{"formula": "Ga4Al2O9", "sg": "C2/m", "xc": "r2SCAN", "crystal density [g/cm^3]": 5.25, "formation energy ΔE_cp relative to the most competing phases [meV/atom]": 3, "crystal binding energy relative to isolated atoms [eV/atom]": 5.43}
{"formula": "Ga3O3N", "sg": "Ima2", "xc": "r2SCAN", "crystal density [g/cm^3]": 6.27, "formation energy ΔE_cp relative to the most competing phases [meV/atom]": 68, "crystal binding energy relative to isolated atoms [eV/atom]": 4.73}
{"formula": "Au4In3Sb", "sg": "Pmm2", "xc": "r2SCAN", "crystal density [g/cm^3]": 12.05, "formation energy ΔE_cp relative to the most competing phases [meV/atom]": 32, "Fermi-level density of states [per eV per atom]": 0.33}
{"formula": "ordered AgGaTe0.5Se1.5", "sg": "C2", "xc": "r2SCAN+rVV10", "crystal density [g/cm^3]": 5.79, "formation energy ΔE_cp relative to the most competing phases [meV/atom]": 12, "crystal binding energy relative to isolated atoms [eV/atom]": 3.33}
{"formula": "BaTiGeSi2O9", "sg": "Ama2", "xc": "r2SCAN", "crystal density [g/cm^3]": 3.93, "formation energy ΔE_cp relative to the most competing phases [meV/atom]": 8, "crystal binding energy relative to isolated atoms [eV/atom]": 6.18}
{"formula": "TiCoBi", "sg": "F-43m", "xc": "r2SCAN+rVV10", "crystal density [g/cm^3]": 9.87, "formation energy ΔE_cp relative to the most competing phases [meV/atom]": -6, "crystal binding energy relative to isolated atoms [eV/atom]": 4.41}
{"formula": "VSi17N24", "sg": "Pm", "xc": "r2SCAN", "crystal density [g/cm^3]": 3.24, "formation energy ΔE_cp relative to the most competing phases [meV/atom]": 33, "crystal binding energy relative to isolated atoms [eV/atom]": 5.98}
{"formula": "Na3Os4O12", "sg": "Im-3", "xc": "r2SCAN+rVV10", "crystal density [g/cm^3]": 7.97, "formation energy ΔE_cp relative to the most competing phases [meV/atom]": 30, "crystal binding energy relative to isolated atoms [eV/atom]": 5.15, "Fermi-level density of states [per eV per atom]": 0.54}